Calculated properties

Mn migration along the hcp Ru (10-12)[1-210] symmetric tilt GB; r2SCAN (remark: this method missed its lab check); migration barrier of the pair of substitutional Mn and a vacancy on Ru sites (along [1-210]) 2.24 eV; migration barrier of the pair of substitutional Mn and a vacancy on Ru sites (along [10-1-1]) 2.61 eV; migration barrier of the Mn interstitial or interstitialcy (along [1-210]) 0.68 eV
the reaction SiCl4* → SiCl3* + Cl* on Si-terminated tetragonal WSi2(112) precovered with 7.2 N per nm², 1.24 nm² cell; harmonic transition-state theory on r2SCAN+rVV10//rev-vdW-DF2 (remark: the same calculation in rev-vdW-DF2 missed its lab check on clean surfaces' barriers; the surface itself rearranges; the barrier may be too high, as the path starts above the reactants' lowest state; the saddle has no imaginary mode on a rigid slab; the layer rearranges into a higher form than its reference, and a lower one may exist); log10 of the forward rate constant in s⁻¹ (200 °C) -4.3; log10 of the forward rate constant in s⁻¹ (300 °C) -1.4; log10 of the forward rate constant in s⁻¹ (400 °C) 0.7; log10 of the backward rate constant in s⁻¹ (300 °C, per site at unit coverages) -12.5
vacuum-separated HfO₂ (112) slab containing 8 cation planes and constructed from the tetragonal structure (space group P42/nmc), 3 adsorbed HCl per face per 36 Å² surface unit cell, indices based on a 3.6 × 3.6 × 5.2 Å unit cell; r2SCAN+rVV10 (remark: not checked against measurements; it may have no barrier to the lower form; sensitive to the arrangement of H; only metastable; the k-mesh can miss a band edge); electron affinity (from the bulk band edge, face with the higher vacuum level) 3.82 eV; electron affinity (from the bulk band edge, face with the lower vacuum level) 3.66 eV
bare W(110), one impact of a neutral 50 eV Ar atom, incident at 55° from the normal, on a line that passes 1.28 Å from W at the top and 1.59 Å from W at the top, slab at 0 K, depths below the host's highest atom, negative above it; r2SCAN molecular dynamics (remark: one trajectory, not a mean); kinetic energy of the projectile (at 26 fs) 47.66 eV; kinetic energy of the projectile (at 30.4 fs) 41.01 eV; kinetic energy of the projectile (at 33.3 fs) 35.29 eV; kinetic energy of the projectile (at 44.7 fs) 41.63 eV; kinetic energy of the projectile (at 62.7 fs) 44.14 eV; kinetic energy of the projectile (at 84.8 fs) 45.05 eV
uncoated wurtzite-phase ZnO (10-10), ordered monolayer of the phosphonic acid C6H7O3P (R-PO(OH)2 → RPO3H* + H*, R = phenyl, H* on a surface anion), molecular coverage 3.98 nm⁻², 2 per periodic cell; rev-vdW-DF2 (remark: not checked against measurements; protons moved, so the layer isn't quite the equation's product); reaction energy per molecule (from the uncoated surface and the gas, negative if favourable) -3.20 eV; reaction energy per area (from the uncoated surface and the gas, negative if favourable) -12.7 eV/nm²
AcBbA BcCaB configuration of double-layer In₂S₃ (α-In₂Se₃ structure type, inner cations tetrahedral, outer cations octahedral), 2 GPa out-of-plane compression, bottom-to-top site notation, anions capitalized; r2SCAN+rVV10 (remark: not checked against measurements; a layer's own planes slip at some shifts, so it may keep its form only by symmetry); interlayer spacing between the facing atomic planes 2.759 Å; electrostatic potential step (vacuum above minus below) 27.2 mV; interlayer shear mode of rigid layers 20.9 cm-1; interlayer breathing mode of rigid layers 36.7 cm-1; mean electrostatic potential at the upper layer's atoms minus the lower's 27.2 mV; electron transfer from the lower layer to the upper -0.01 ×10¹² cm⁻²
amorphous In-Zn oxide (In:Zn = 5:1), O atom (bonded to 4 In; to 3 In without the defect; 2.83 Å from the defect) at an O vacancy with one H 2.8 Å away (charge -1; as H on metal; the missing O was bonded to 3 In; the metals nearest to the vacant site are In at 1.5 Å, In at 1.9 Å, In at 2.3 Å, In at 2.8 Å and In at 3.4 Å); LAK on r2SCAN geometries (remark: such values missed their lab check; a learned potential made the glass; metals trap two of the electrons, and in HSE06 such forms are almost never as stable as charge +1); quadrupole coupling C_Q of ¹⁷O -2.01 MHz
aqueous cleavage of the Sn-O bond of Sn(OH)3-OIn(OH)2(H2O) (a cluster model of an oxide of In, Ga, Zn or Sn, such as IGZO or ITO) by oxalic acid, 3 additional explicit waters, etchant concentration 1 mol/L, via initial coordination of the entering group to the metal; ωB97M-V/SMD//B3LYP-D4 (remark: this method missed its lab check; includes the metal's uptake of water; the metal may hold too few waters; forms with a further bridge, which can be much lower, were left out); Gibbs energy of the reactant complex relative to the separated reactants (25 °C) -50.2 kJ/mol; Gibbs energy of the first transition state relative to the separated reactants (Sn-O forms, 25 °C) -43.0 kJ/mol; Gibbs energy of the intermediate relative to the separated reactants (with the bond whole and a new group other than water on the metal, 25 °C) -108.4 kJ/mol; Gibbs energy of the second transition state relative to the separated reactants (Sn-O breaks and H transfer, 25 °C) -38.7 kJ/mol; Gibbs energy of the product complex relative to the separated reactants (25 °C) -96.5 kJ/mol
amorphous oxide with a metal composition of In:Ga:Zn = 2:3:1, O atom (of a hydroxyl; neighbours Ga at 1.88 Å (which has 4 O), In at 2.17 Å (5 O); H at 0.983 Å; 0.98 Å from the defect) at an O vacancy holding two H (charge +2; as one H on metal and a hydroxyl; the missing O was bonded to 1 In and 2 Ga; nearest metals Ga at 1.9 Å, In at 1.9 Å, Ga at 3.1 Å, Ga at 3.2 Å and Ga at 3.6 Å); LAK on r2SCAN geometries (remark: such values missed their lab check; a learned potential made the glass; includes a lasting rearrangement of the glass); quadrupole coupling C_Q of ¹⁷O 7.08 MHz; field-gradient asymmetry η 0.67
Ta2AlC [P63/mmc], Zr migration by the vacancy mechanism, starting from Zr on Al's site and a vacancy of Al, whose lowest pair has Zr moved to Ta's site; optB86b-vdW on r2SCAN geometries (remark: not checked against measurements; activation energies built on it missed their lab check); migration barrier (within the (001) plane) 1.25 eV; top of the highest hop in which the guest moves (above the lowest guest-vacancy pair) 1.25 eV
wurtzite-structure AlN with 33.3% of its cation sites occupied by Y, (0001) film, +2% biaxial strain, one Al₃₂Y₁₆N₄₈ SQS, lowest-barrier unconstrained switching path found, 48 f.u.; PBEsol (remark: not checked against measurements); switching barrier 36.4 meV per formula unit
α-cristobalite SiO2(101) with 4.9 single silanols per nm², O atom (in C8H24N4O3Ta; bonded to 2 O) of the adsorbed product of the step O-Ta(NMe2)4* + O3 → O-Ta(NMe2)3(NMeCH2-OOOH)* (earlier: Ta(NMe2)5 binds at O-H and loses NMe2 as HNMe2), coverage 0.61 per nm²; r2SCAN on r2SCAN+rVV10 geometries (remark: the product may have lower forms; less sure, as electrons probably drifted into a level that the hole pulls down); Bader charge of O (with the core hole, counting its charge) -0.01 e; adsorbate's gain of Bader electrons with the core hole (which overstates the charge transfer) 0.10
2H-MoS₂ [P6₃/mmc], carbon-carbon pair (C(S)–C(S)), 2H stacking, measured cell parameters, D3h configuration with net charge -1; RPBE; bond length C-C (at the defect) 1.707 Å
Si (Fd-3m) with O on 1.56% of the Si sites (7.7×10²⁰ cm⁻³), periodic array of neutral dopants, at the undoped r2SCAN lattice, site symmetry mm2, no spin-orbit coupling; LAK on r2SCAN geometries (remark: not checked against measurements); shift of the valence band edge on doping (aligned at the host's cores) -0.075 eV; spectral weight kept by the valence band edge 83 %; share of the valence band edge on O 1.3 %; shift of the conduction band edge on doping (aligned at the host's cores) 0.007 eV; spectral weight kept by the conduction band edge 78 %; share of the conduction band edge on O 1.3 %
Ni₂Al₃ [P-3m1], C at a vacancy of Ni near Ni on Al's site, single substitution at one Al site, Wyckoff 2d; PBEsol + defect scattering theory (remark: not checked against measurements; another form has nearly the same energy); residual resistivity in the dilute limit (averaged over directions) 27.1 μΩ cm per at.%
Mg₃CdTe₄ [P-43m], substitutional zirconium on the cadmium site (Zr(Cd)), chemically ordered alloy; G₀W₀@r2SCAN + r2SCAN+rVV10 relaxation energies (remark: spin-orbit coupling matters here, and is left out; less sure for a partly filled d or f shell; the host's gap may be too narrow; not converged with the cell's size; not checked against measurements); transition level above valence band (+2/+1) 1.49 eV
the reaction Co(CO)3(NO)* → Co(CO)2(NO)* + CO* on Si-terminated CoSi2(111) precovered with 8.1 Cl per nm², 1.12 nm² cell; harmonic transition-state theory on optB88-vdW//rev-vdW-DF2 (remark: the same calculation in rev-vdW-DF2 missed its lab check on clean surfaces' barriers; the surface itself rearranges; may be too fast, as any rise to the separated fragments isn't counted); log10 of the forward rate constant in s⁻¹ (200 °C) -1.5; log10 of the forward rate constant in s⁻¹ (300 °C) 1.3; log10 of the forward rate constant in s⁻¹ (400 °C) 3.3; log10 of the reaction probability per collision from the gas (300 °C, if the layer doesn't block it) -12.0
amorphous oxide with a metal composition of In:Ga:Zn = 5:1:6, O atom (neighbours Zn at 2.01 Å (which has 5 O), Zn at 2.02 Å (4 O), Zn at 2.12 Å (4 O), In at 2.21 Å (5 O)), sample 7, generated by quenching, no defect introduced; LAK ΔSCF on r2SCAN geometries (remark: not checked against measurements; a learned potential made the glass); core-level O 1s binding-energy shift (relative to its element's mean in the defect-free film) -0.20 eV
ScAl [Pm-3m], vacancy-mediated ruthenium diffusion, Ru_Sc + V_Sc start, lowest-energy pair with Ru on the Al site, rich limits from the elemental phases or spontaneous vacancy formation, competing phases ignored; RPBE on r2SCAN geometries (remark: the same calculation in r2SCAN missed its lab check; the whole cell distorts, so it may depend on the cell's size; may not be converged with the cell's size; an upper bound; diffusion in real samples may be far faster); activation energy of diffusion with equilibrium vacancies (Sc-rich) 2.14 eV; activation energy of diffusion with equilibrium vacancies (Al-rich) 1.28 eV
Ag [Fm-3m], vacancy-mediated scandium diffusion, substitutional on the Ag site, paired with V_Ag; r2SCAN; Bader charge of Sc (in the lowest state) 1.61 e; magnetic moment of Sc (in the lowest state) 0 μB; relaxation volume (in the lowest state) -2.3 Å³; shortest Sc-Ag distance (in the lowest state) 2.91 Å
2H-MoS2 (P63/mmc) with Tc on 4.17% of the Mo sites (7.7×10²⁰ cm⁻³), bulk layered crystal, periodic array of neutral dopants, at the undoped r2SCAN+rVV10 lattice, site symmetry mm2, no spin-orbit coupling; TASK on r2SCAN+rVV10 geometries (remark: not checked against measurements; another form is close in energy, and other methods may prefer it; other states lie between the host-like edges; the band edge that is followed isn't the host's outermost in this method); calculated change in the band gap on doping (between the host-like band edges) 0.037 eV
HfZrO₄ [Pc], nitrogen-silicon pair (N(O)–Si(Hf)), polar orthorhombic phase, Hf and Zr in alternate (001) planes, charge +2, at a 4-fold site of O, C1 symmetry, local vibrational mode: the highest of 4, mainly a stretch of O-N; r2SCAN (remark: its lab check passed, but had no case like this); isotope shift of the harmonic wavenumber (¹⁵N in place of ¹⁴N at the defect's N) -16.8 cm-1; isotope shift of the harmonic wavenumber (¹⁸O in place of ¹⁶O at an O 1.37 Å from the defect's N) -30.4 cm-1
gaseous InHF, name: fluorohydridoindium; binary-encounter-Bethe (BEB) theory on G0W0 levels//ωB97X-D3(BJ) (remark: this method missed its lab check); peak total electron-impact ionization cross section 5.99 Å²
zinc-blende GaAs [F-43m], interstitial Co, charge +1, spin 1, about Td symmetry, nucleus: Ga with 4 As at 2.45 to 2.47 Å, 4.71 Å from the atom with the most spin, mean of 12 alike; HSE06; net spin on the atom (in its Voronoi cell) 0.005 electrons; net s spin on the atom (in its PAW sphere) 0.001 electrons; net p spin on the atom (in its PAW sphere) 0.003 electrons